Calculated properties

α-cristobalite SiO₂ (101) with silanol number α_OH = 4.9 nm⁻² (single silanols), C atom (in a molecule with no bond to the surface; bonded to 3 H and C) of intact adsorbed BuNH2, adsorbed at an areal density of 0.61/nm² / r2SCAN ΔSCF on r2SCAN+rVV10 geometries (remark: not checked against measurements) / core-level C 1s binding-energy shift (relative to C bonded to 3 H and C in gaseous BuNH2): -0.30 eV / initial-state part of the C 1s shift (relative to C bonded to 3 H and C in gaseous BuNH2): 0.31 eV / final-state (screening) part of the C 1s shift (relative to C bonded to 3 H and C in gaseous BuNH2): -0.61 eV
anatase (TiO₂), yttrium atom occupying a titanium lattice site paired with hydrogen in an interstitial position (Y_Ti–Hᵢ), charge 0, atom: O with 2 Ti at 1.91 to 1.92 Å and 1 Y at 2.24 Å, 2.2 Å from the defect / PBEsol ΔSCF on r2SCAN geometries (remark: such values missed their lab check) / O 1s XPS chemical shift relative to the defect-free host: -0.24 eV
4H-SiC(0001) with each outermost Si capped by one OH, B atom (bonded to 3 F, and to O of the surface) of intact adsorbed BF3, adsorbed at an areal density of 1.02/nm² / r2SCAN+rVV10 (remark: an idealized termination) / d_min(B–F): 1.35 Å / length of the longest boron–fluorine bond: 1.38 Å / length of the B-O bond to the substrate: 1.63 Å / height above the topmost non-hydrogen atom of the adsorbate-free surface: 1.6 Å
the gas-phase dissociative electron attachment e⁻ + GaCl2I → GaCl2 + I⁻ / ωB97M-V//ωB97X-D3(BJ) (remark: not checked against measurements) / thermodynamic threshold (T = 0 K): -0.11 eV
Sb (space group Pm-3m), r²SCAN geometry / r2SCAN with spin–orbit coupling (remark: without dispersion, so weakly bound layers or chains may lie too far apart; the lattice has imaginary phonons at 295 K in one or more functionals) / ρ₀λ figure of merit in the constant-mean-free-path approximation: 7.45 ×10⁻¹⁶ Ω m²
HfN (hafnium nitride) (space group Fm-3m), shear displacement of 1/2[1-10] across the (111) slip plane / r²SCAN (remark: not checked against measurements) / unstable stacking-fault energy, also relaxed sideways: 1434 mJ/m² / normalised shear displacement at the peak of the γ-line, relaxed laterally and along the normal: 0.73
the asymmetric 25.9° tilt grain boundary about [111], (-9 16 -7)/(-1 1 0) in fcc Cu / r2SCAN + Landauer transport (remark: this method missed its lab check; a form of nearly equal energy has another resistance) / area-normalized resistance: 0.174 fΩ m² / mean electron reflectivity seen from the (-9 16 -7) grain: 15.0 % / mean electron reflectivity seen from the (-1 1 0) grain: 18.4 % / ballistic Landauer conductance per unit area: 0.9587 ×10¹⁵ S/m²
alpha-Al2O3 (space group R-3c), Re on Al's site, charge +1, 3 unpaired electrons, no free-carrier scattering, 1e20 defects/cm³, averaged over directions / r2SCAN + T-matrix and Boltzmann transport (remark: this method missed its lab check on dopants that give free carriers; the defect's scattering is probably a little low; leaves out scattering by the defect's spin or reorientation; may not be converged in the phonon mesh) / lattice thermal conductivity at 300 K with defect scattering from force-constant changes only: 35.8 W/(m·K)
gaseous isopropoxodimethylaluminium (AlMe2(OiPr)), O atom (bonded to C and Al), isolated molecule / r2SCAN on r2SCAN+rVV10 geometries / Bader effective charge of oxygen in the ground state: -1.39 e / q_Bader(O) with the core hole (hole charge included): -0.77 e
fluorinated rutile SnO2(110), with 9.3 F per nm², reaction Sn* + 4 F* + CH4(g) → Sn vacancy + SnF3(CH3)(g) + HF(g) at a top Sn atom (originally bonded to 5 O and 1 F), 1.29 nm² cell / RPBE//r2SCAN+rVV10 (remark: r2SCAN+rVV10 missed its lab check on which materials etch; sensitive to the slab's thickness) / overall energy of reaction per atom etched: 2.94 eV
Cl on S's site with added H near the interface of amorphous HfO2 on monolayer MoS2, located in the single layer of MoS₂, 1.3 Å off interface #1 / HSE06+D3(BJ) (remark: one site in one model; includes a wider rearrangement of the stack; not checked against measurements) / binding energy of H relative to a free H atom (positive if bound), charge state 0 before and after binding: 2.98 eV / binding energy of H relative to a free H atom (positive if bound), charge state -1 before and after binding: 2.67 eV
amorphous InGaZnO_x (In/Ga/Zn molar ratio 3/1/2), In atom (bonded to 5 O at 2.04 to 2.33 Å), defect-free, melt-quenched sample 3 / r²SCAN (remark: such values missed their lab check, which had only other elements; a learned potential made the glass) / ¹¹⁵In quadrupolar coupling constant C_Q: -294 MHz / electric-field-gradient (EFG) asymmetry η: 0.73
interstitial Cu in amorphous ZnSnO₃, charge state +1, E_F at midgap, averaged over the lowest-energy site of each cell / r²SCAN (remark: not checked against measurements; a learned potential made the glass) / solution energy relative to bulk Cu: -0.27 eV / solution energy with a gas-phase Cu atom as reference: -4.17 eV
bixbyite In₂O₃, gold in an interstitial position (Auᵢ) / DD-RSH-CAM (remark: a lower state may be missing; spin-orbit coupling matters here, and is left out; less sure for a partly filled d or f shell; a charge may not be stable; an unsure finite-size correction; the carriers may be the host's own; the host's gap may be too wide; this method missed its lab check) / (5+/4+) charge transition level above the VBM: 0.09 eV / (5+/4+) charge transition level below the CBM: 3.59 eV
single adatom of Ru on Co(0001) with one quarter of its top-layer sites taken by In / RPBE (remark: not checked against measurements; the adatom is metastable, as it's lower once it enters or rearranges the surface; the added element's arrangement is assumed) / hopping barrier along the easiest diffusion direction: 0.982 eV / exchange diffusion barrier with a surface atom: 1.410 eV
otherwise H-saturated Si(001)(2×1) containing rebonded SB steps, reaction SiH2Cl2(g) → SiHCl2* + H* (dissociative adsorption) at two neighbouring rebonded atoms at a step's foot (bare Si and bare Si), A = 4.73 nm² per surface cell / RPBE//r2SCAN+rVV10 (remark: not checked against measurements) / E_ads before reaction (negative = bound): 0.16 eV / energy change on going from the separated reactants to the product: -1.99 eV
In₀.₅Ga₀.₅P(001)-2×2:H, reaction Ga(CH3)3(g) + H* → Ga(CH3)2* + CH4(g) (exchange with a surface group; the molecule's C atom bonds to the surface group's H atom, and the rest of the molecule stays on the surface) at a surface P atom, one H per dimer, 1.28 nm² cell / rev-vdW-DF2//r2SCAN+rVV10 (remark: not checked against measurements; one random arrangement of the alloy) / surface reaction barrier from the adsorbed reactant, E_act: 0.93 eV / apparent activation energy (TS relative to the separated reactants): 0.07 eV / barrier for the back reaction of the adsorbed products: 1.26 eV / effective energy barrier including the desorption step (largest climb from any state to any later state): 0.93 eV
Si₄O₅N₂ with an amorphous structure, one Cl2 molecule, single-cell bottleneck in a ring containing 8 silicon, 2 nitrogen and 6 oxygen atoms, center-to-nearest-atom distance 1.82 Å in the pristine glass, closest approach 2.64 Å between Cl and O / r2SCAN+rVV10 (remark: a learned potential made the glass; for the intact gas, which may also react with the glass) / length of the diffusive jump over the energy barrier: 4.3 Å / largest net atomic displacement in the glass network on barrier crossing: 1.0 Å / energy barrier for that single jump from its higher-energy side at coarser settings: 0.29 eV / diffusion barrier of that individual hop from its more stable site, with coarser settings: 1.87 eV
zincblende Ge₀.₅Si₀.₅ (space group F-43m), iron atom occupying a germanium lattice site (FeGe) / HSE (remark: less sure for a partly filled d or f shell; a charge may not be stable; this method missed its lab check) / (−/2−) charge transition level above the VBM: 0.99 eV / (−/2−) charge transition level below the CBM: 0.10 eV
charge-compensated Y/Ce co-doped polar orthorhombic HfO₂ (Pca2_1) with Y on 6.25% and Ce on 3.12% of cation sites and vacancies on 1.56% of O sites, fully relaxed at zero stress, one Hf₂₉Y₂CeO₆₃ special quasirandom structure, uniform switching path that exchanges the polar and spacer layers / r2SCAN+rVV10 (remark: this method missed its lab check; another path to the same state is lower; real films switch at far lower fields) / intrinsic coercive field from the maximum slope of the switching path, forward: 16.8 MV/cm / E_c (intrinsic, max. path slope, backward): 13.2 MV/cm
RuSi (ruthenium silicide) (space group Pm-3m), isolated [111] nanowire with a diameter of 0.43 nm, made, modeled as a periodic Ru₃Si₃ cell of 6 atoms / r²SCAN (remark: not checked against measurements; magnetic here, unlike the bulk, perhaps spuriously) / energy per atom relative to the bulk crystal at 0 K: 1.718 eV per atom / excess energy per unit nominal surface area at 0 K: 2.40 J m⁻²
pair of neutral As and Kr atoms in vacuum, for the lowest-energy unrestricted determinant found / scalar-relativistic r2SCAN / net number of unpaired spins at a separation of 2.2 Å: 1 / net number of unpaired spins at a separation of 2.4 Å: 1 / net number of unpaired spins at a separation of 2.6 Å: 3 / net number of unpaired spins at a separation of 2.8 Å: 3 / net number of unpaired spins at a separation of 3 Å: 3 / net number of unpaired spins at a separation of 3.25 Å: 3
C at the 52.2° Σ75 (3 -4 0)/(2 -11 10) asymmetric GB in bcc Mo, most stable arrangement found, 5.37 solute atoms per nm² / LAK + Landauer transport (remark: the same calculation in r2SCAN missed its lab check on pure metals' clean boundaries) / ΔRA relative to the clean boundary: 0.252 fΩ m² / area-normalized resistance: 1.25 fΩ m² / mean electron reflectivity seen from the (3 -4 0) grain: 59.0 % / mean electron reflectivity seen from the (2 -11 10) grain: 58.4 % / ballistic Landauer conductance per unit area: 0.4694 ×10¹⁵ S/m²
amorphous InGaZnO_x (In/Ga/Zn molar ratio 4/1/1), In atom (bonded to 6 O; 3.92 Å from the defect) at interstitial H (charge +1; as a hydroxyl; nearest metals Zn at 2.2 Å, Zn at 2.3 Å, In at 2.7 Å, In at 2.7 Å and In at 2.8 Å) / LAK on r2SCAN geometries (remark: such values missed their lab check, which had only other elements; a learned potential made the glass; includes a lasting rearrangement of the glass; the sign means little, as η is near 1) / ¹¹⁵In quadrupolar coupling constant C_Q: 168 MHz